Computed values

SnHfI8 [P2, monoclinic] by PBE+D3(BJ) -> average distance from the I site to its first coordination shell 2.887 Å
Rb2Cs2NI [Pm, monoclinic] by DFT (PBEsol) -> average distance from the I site to its first coordination shell 3.781 Å
Cd2Si2As3I3 [Cm, monoclinic] by rev-vdW-DF2 -> average distance from the I site to its first coordination shell 2.941 Å
TaPtAs2I2 [Pm] by PBE+D3(BJ) -> average distance from the I site to its first coordination shell 2.868 Å